Computed values

orthorhombic Ca2Si by r²SCAN with independent particles and HSE06's gap -> spread of the onset of absorption between polarisations 0.49 eV, electronic permittivity by independent particles 12.82, limiting solar efficiency of a film 500 nm thick 10.8 %, absorption coefficient at 589 nm 54.79 per μm